When TlCuZrSe2S (Cmcm, orthorhombic) is calculated with DFT-r2SCAN, the enthalpy of formation is -1.09 eV per atom.
We ran DFT-HSE06 on C12H19N3O5 (C2, monoclinic) and found that its calculated min. direct gap is 4.86 eV and its calculated SOC-corrected band gap is 4.83 eV.
When Mg5Au4Zn2 (C2/m, monoclinic) is calculated with DFT-r2SCAN, the average Bader volume per Mg atom is 6.2 Å3, the average Bader volume per Au atom is 31.2 Å3 and the average Bader volume per Zn atom is 17.9 Å3.
When TlFePuO6 (C2/c, monoclinic) is calculated with r2SCAN+U, the average Bader volume per Tl atom is 16.6 Å3, the average Bader volume per Fe atom is 7.7 Å3, the average Bader volume per Pu atom is 14.0 Å3 and the average Bader volume per O atom is 13.6 Å3.
We ran DFT-r2SCAN on Hf4Ni3Rh (Pmm2, orthorhombic) and found that its Hf 5d partial density of states at the Fermi level per eV per Hf atom is 0.83, its Ni 3d partial density of states at the Fermi level per eV per Ni atom is 0.25 and its Rh 4d partial density of states at the Fermi level per eV per Rh atom is 0.20.
When Hf2C (Fd-3m, cubic) is calculated with DFT-r2SCAN, the interband contribution to ε2 at 0.5 eV is 21, the interband contribution to ε2 at 0.75 eV is 53, the interband contribution to ε2 at 1 eV is 38, the interband contribution to ε2 at 1.25 eV is 31, the interband contribution to ε2 at 1.5 eV is 24 and the interband contribution to ε2 at 2 eV is 16.
When YCoNiGe2 (I-4m2, tetragonal) is calculated with DFT-r2SCAN, the abs(CQ) for Ge is 36.8 MHz and the highest NQR transition frequency for Ge is 6.13 MHz.
We ran r2SCAN+U shifted to the HSE06 gap on SmTiO3 (Pnma, orthorhombic) and found that its index of refraction along a at a wavelength of 589 nm is 2.53, its refractive index along the b axis at 589 nm is 2.33 and its index of refraction for c-polarized light (589 nm) is 2.52.
We ran DFT-r2SCAN on FeIr2Pt (I-4m2, tetragonal) (remark: metallic, and in good metals electrons carry most of the heat) and found that its Pugh's ductility index (B/G) is 2.05, its speed of longitudinal sound waves is 5.05 km s⁻¹, its speed of sound (transverse waves) is 2.75 km s⁻¹, its average sound speed v_avg is 3.06 km s⁻¹, its Debye temperature θD is 378 K and its minimal lattice thermal conductivity (k_min) is 1.0 W m⁻¹ K⁻¹.
When InGa4 (I4/mmm, tetragonal) is calculated with DFT-r2SCAN, the R at λ = 450 nm is 81 %, the R at λ = 550 nm is 80 %, the R at λ = 633 nm is 79 % and the R at λ = 650 nm is 79 %.
We ran r2SCAN+rVV10 on C11H4O3S2 (P21, monoclinic) and found that its formation energy relative to the convex hull is 327 meV/atom, its cohesive energy (E_coh) is 5.54 eV per atom and its density is 1.77 g cm⁻³.
When TbOs2Si2 (I4/mmm, tetragonal) is calculated with DFT-r2SCAN, the enthalpy of formation is -0.80 eV per atom.